Computed values

Within GGA-PBEsol, LaIrGe2Si (space group #107) is found to have an atomic volume of 18.9 Å³/atom.